Simulation summary

[scalar-relativistic CCSD(T)] an isolated pair of neutral B and Cr atoms, lowest electronic state found, relative to the separate atoms (remark: not checked against measurements): pair interaction energy at an interatomic distance of 0.8 Å = 53.23 eV, pair interaction energy at an interatomic distance of 0.9 Å = 30.48 eV, pair interaction energy at an interatomic distance of 1 Å = 17.65 eV, pair interaction energy at an interatomic distance of 1.1 Å = 10.33 eV, pair interaction energy at an interatomic distance of 1.2 Å = 5.976 eV, pair interaction energy at an interatomic distance of 1.3 Å = 3.259 eV